r2SCAN predicts that La2PdSi3 (Fmmm) has a mass per unit volume of 5.88 g/cm³, a cohesive energy per atom of 5.31 eV per atom and a density of states at the Fermi energy of 0.635 per eV per atom.

r2SCAN predicts that CoH (P6_3mc, No. 186) has a mass per unit volume of 7.17 g/cm³, an energy relative to competing phases of 200 meV per atom, a cohesive energy per atom of 3.33 eV per atom and a density of states at the Fermi energy of 0.61 per eV per atom.

r2SCAN gives TiVCoB2 (Cmmm, No. 65) a mass per unit volume of 5.99 g/cm³, an energy relative to competing phases of 34 meV per atom, a cohesive energy per atom of 6.04 eV per atom and a density of states at the Fermi energy of 0.32 per eV per atom.

r2SCAN gives BaCa2P2 (P-3m1, No. 164) a mass per unit volume of 3.00 g/cm³, an energy relative to competing phases of -39 meV per atom and a cohesive energy per atom of 3.95 eV per atom.

r2SCAN+rVV10 predicts that Mn2RhPd (I4/mmm, No. 139) has a mass per unit volume of 9.37 g/cm³, a cohesive energy per atom of 4.76 eV per atom and a density of states at the Fermi energy of 0.853 per eV per atom.

r2SCAN gives LiTlO2 (P3m1, No. 156) a mass per unit volume of 7.12 g/cm³ and a cohesive energy per atom of 3.47 eV per atom.

r2SCAN gives VCo5Ni2 (Pmmm) a mass per unit volume of 8.78 g/cm³, an energy relative to competing phases of 50 meV per atom, a cohesive energy per atom of 4.74 eV per atom and a density of states at the Fermi energy of 0.84 per eV per atom.

PBEsol predicts that Cs2ZrF6 (P-3m1) has a mass per unit volume of 4.48 g/cm³.